At the r2SCAN level, Fr3KBrCl3 [Amm2] shows a me* of 0.38 m0.